Crystal, Space group, Method, Remark, Mixing energy relative to LuScSi2O7 and LuScGe2O7 in the C2 structure [meV per atom]
LuScSiGeO7, P1, vdW-DF, doubtful: it includes the strain energy of another functional's geometry, 9.260